With GGA-PBE, we obtain for the (100) surface of YSc2InN4 (I-4m2) (11.6 Å film) an ionization potential of 3.45 eV.

Calculations on the BiSb (112̄0) surface (R3m, No. 160) (slab thickness = 9.0 Å) with GGA-PBE yield an ionization potential of 4.37 eV.